Computed values

triclinic CuICl (space group No. 2) was studied in r2SCAN+rVV10, where its size of the spin moment per copper atom with spin-orbit interaction included equals 0.42 μB and its size of the spin moment per iodine atom with spin-orbit interaction included equals 0.18 μB.

orthorhombic SnMnCdS4 (space group No. 74) was studied in r²SCAN, where its size of the spin moment per manganese atom with spin-orbit interaction included equals 4.33 μB.

Cs3Rb2NpF9 (space group P-3m1) was studied in r2SCAN+U, where its size of the spin moment per neptunium atom with spin-orbit interaction included equals 2.45 μB and its total m_s (with SOC) equals 2.87 μB per formula unit.

Y8CoAu2 (space group C2/m) was studied in r²SCAN, where its size of the spin moment per cobalt atom with spin-orbit interaction included equals 1.54 μB.

Within r2SCAN+U, UGeCl6 (space group R-3) is found to have a size of the spin moment per uranium atom with spin-orbit interaction included of 1.78 μB and a total m_s (with SOC) of 1.90 μB per formula unit.

cubic Fe22WB6 (space group No. 216) was studied in r²SCAN, where its size of the spin moment per tungsten atom with spin-orbit interaction included equals 0.60 μB, its size of the spin moment per boron atom with spin-orbit interaction included equals 0.21 μB and its total m_s (with SOC) equals 51.13 μB per formula unit.

Within r²SCAN, ZrTiPt (space group Imma) is found to have a size of the spin moment per zirconium atom with spin-orbit interaction included of 0.18 μB and a size of the spin moment per titanium atom with spin-orbit interaction included of 0.17 μB.

CaPuGe2O7 (space group C2) was studied in r²SCAN, where its size of the spin moment per plutonium atom with spin-orbit interaction included equals 3.36 μB and its total m_s (with SOC) equals 3.84 μB per formula unit.

Fr2RbAgF6 (space group Fm-3m) was studied in r²SCAN, where its size of the spin moment per silver atom with spin-orbit interaction included equals 0.95 μB and its size of the spin moment per fluorine atom with spin-orbit interaction included equals 0.16 μB.

Within r2SCAN+U, monoclinic PuTl2RbCl6 (space group No. 14) is found to have a size of the spin moment per plutonium atom with spin-orbit interaction included of 4.55 μB and a total m_s (with SOC) of 4.85 μB per formula unit.

tetragonal PtRh2Ni (space group No. 119) was studied in r²SCAN, where its size of the spin moment per nickel atom with spin-orbit interaction included equals 0.93 μB, its size of the spin moment per rhodium atom with spin-orbit interaction included equals 0.36 μB, its size of the spin moment per platinum atom with spin-orbit interaction included equals 0.16 μB and its total m_s (with SOC) equals 1.70 μB per formula unit.

orthorhombic NiEu2RaO5 (space group No. 71) was studied in r2SCAN+U, where its size of the spin moment per europium atom with spin-orbit interaction included equals 5.95 μB and its size of the spin moment per nickel atom with spin-orbit interaction included equals 1.59 μB.

rhombohedral PtCo3Zr2 (space group No. 166) was studied in r²SCAN, where its size of the spin moment per zirconium atom with spin-orbit interaction included equals 0.27 μB, its size of the spin moment per cobalt atom with spin-orbit interaction included equals 1.62 μB and its total m_s (with SOC) equals 3.54 μB per formula unit.

Within r²SCAN, tetragonal Ir6NiFe2 (space group No. 136) is found to have a size of the spin moment per iron atom with spin-orbit interaction included of 3.08 μB and a size of the spin moment per nickel atom with spin-orbit interaction included of 0.70 μB.

monoclinic USc2Na3Se6 (space group No. 12) was studied in r²SCAN, where its size of the spin moment per uranium atom with spin-orbit interaction included equals 2.45 μB and its total m_s (with SOC) equals 2.87 μB per formula unit.

CsUH2Cl8 (space group P-1) was studied in r2SCAN+rVV10, where its size of the spin moment per uranium atom with spin-orbit interaction included equals 1.00 μB and its total m_s (with SOC) equals 0.93 μB per formula unit.